First-principles data

1. wurtzite AlN, hafnium–hafnium complex (Hf_Al–Hf_Al), charge +1, spin 1/2, about Cs symmetry, nucleus: Al with 4 N at 1.88 to 1.90 Å, 5.34 Å from the atom with the most spin: HSE06 hybrid DFT quadrupole coupling eQVzz/h of ²⁷Al 1.65 MHz, field-gradient asymmetry η 0.44, net spin on the atom (in its Voronoi cell) 0.004 electrons, net s spin on the atom (in its PAW sphere) 0.001 electrons, net p spin on the atom (in its PAW sphere) 0.001 electrons
2. sapphire (Al2O3), beryllium incorporated on the aluminum sublattice, charge 0, spin 1/2, about C1 symmetry, nucleus: Al with 6 O at 1.85 to 1.97 Å, 3.35 Å from the atom with the most spin: PBEsol on HSE06 geometries quadrupole coupling eQVzz/h of ²⁷Al 1.65 MHz, net spin on the atom (in its Voronoi cell) 0.000 electrons